{"formula": "orthorhombic BiGaLaSb", "sg": "C2221", "xc": "DFT (r2SCAN)", "total magnetic moment per atom [μ_B/atom]": 0.00}